Calculated properties

Hf1 O4 Zr1 (I-4m2), (100) surface, t_film = 4.0 Å by HSE06@PBE => ionization energy 8.6 eV